[r2SCAN] Zn3WN4 (I-42m): hole mass (in the ab plane) = 1.2 m_e, hole mass (along c) = 2.4 m_e
[r2SCAN] Mg6NiPt5 (Cmmm, No. 65): field gradient Vzz (Ni) = 1.38 ×10²¹ V/m², field gradient's asymmetry (Ni) = 0.14, quadrupole coupling size (Ni) = 5.41 MHz, highest NQR line (Ni) = 2.72 MHz
[r2SCAN] Sc4Hf3TiN8 (R-3m, No. 166): nearest neighbours (Ti–N) = 2.21 Å, nearest neighbours (Hf–N) = 2.22 Å, nearest neighbours (Sc–N) = 2.25 Å
[r2SCAN] Y2HfAl9 (P4/mmm): elastic constant (C11) = 186 GPa, elastic constant (C12) = 42.7 GPa, elastic constant (C13) = 44.0 GPa, elastic constant (C33) = 184 GPa, elastic constant (C44) = 71.5 GPa, elastic constant (C66) = 69.3 GPa
[r2SCAN] YMnRuC2 (I-4m2), 99Ru Mössbauer spectrum: isomer shift against Ru metal (Ru) = -0.10 mm/s, quadrupole coupling (Ru) = 0.40 mm/s, field gradient Vzz (Ru) = 5.20 ×10²¹ V/m², field gradient's asymmetry (Ru) = 0.00
[r2SCAN+rVV10] C7H13Cl2N3O2 (P21): electron mass (along [101]) = 4.1 m_e, electron mass (along b) = 4.5 m_e, electron mass (at 6° from [10−1]) = 20 m_e
[r2SCAN] Sc2GeAs (Cmcm, No. 63): colour CIELAB (L*) = 72, colour CIELAB (a*) = -3, colour CIELAB (b*) = 1, colour CIELAB (C*) = 4
[r2SCAN] Ba3Cu2Ga2 (C2/m, No. 12): quadrupole coupling size (Ga) = 18.5 MHz, highest NQR line (Ga) = 9.35 MHz
[r2SCAN] HfCuP2 (P4/nmm, No. 129): mean Bader basin volume (Hf) = 12.6 Å³, mean Bader basin volume (Cu) = 11.2 Å³, mean Bader basin volume (P) = 17.6 Å³
[r2SCAN+rVV10] LaSe2 (P4bm, No. 100): electron density of states mass = 0.41 m_e, effective density of conduction states at 300 K = 6.5e+18 per cm³, distance to the next conduction band = 0.88 eV, hole mass = 0.29 m_e, hole density of states mass = 3.7 m_e, effective density of valence states at 300 K = 1.8e+20 per cm³
[r2SCAN+rVV10] KLiZrSe3 (P21/m, No. 11): mean Bader charge (K) = 0.82 e, mean Bader charge (Li) = 0.86 e, mean Bader charge (Zr) = 2.07 e, mean Bader charge (Se) = -1.25 e
[r2SCAN] Mg14ZnGa (Amm2): permittivity at 633 nm (ε1) = -34, permittivity at 633 nm (ε2) = 13
[r2SCAN+rVV10] Tl2PaCl7 (C2/c, No. 15): field gradient Vzz (Tl) = 5.11 ×10²¹ V/m², field gradient's asymmetry (Tl) = 0.60, field gradient Vzz (Pa) = -18.7 ×10²¹ V/m², field gradient's asymmetry (Pa) = 0.55
[r2SCAN + SOC] Na2CaPbCl6 (R3, No. 146): valence spin splitting = 0.00 meV, conduction spin splitting = 83 meV, conduction spin splitting coefficient α = 0.37 eV Å
[r2SCAN] LaRuGa5 (P4/mmm): shear modulus = 54.3 GPa, Young's modulus = 135 GPa, Poisson ratio = 0.24, density = 7.15 g/cm³, hydrostatic bulk modulus = 87.6 GPa, universal anisotropy index = 0.13
[r2SCAN] AgBiIn4S8 (R3m, No. 160): field gradient Vzz (Ag) = -2.57 ×10²¹ V/m², field gradient's asymmetry (Ag) = 0.00, field gradient Vzz (Bi) = -9.03 ×10²¹ V/m², field gradient's asymmetry (Bi) = 0.00, quadrupole coupling size (Bi) = 92.1 MHz, highest NQR line (Bi) = 15.4 MHz